{"formula": "PrNdTe2", "sg": "P63mc", "xc": "r2SCAN+rVV10, for the best-conducting or the mean polarisation", "remark": "above a zero of ε1 at 2.27 eV that is too damped to count", "energy of the lowest plasmon for the best-conducting or the mean polarisation [eV]": 15.17}